## Ag7AsS6 (space group P213)
DFT-PBEsol results
calculated E_gap: 0.42 eV

## 3R-zirconium dichloride
r²SCAN0 results
calculated E_gap: 2.20 eV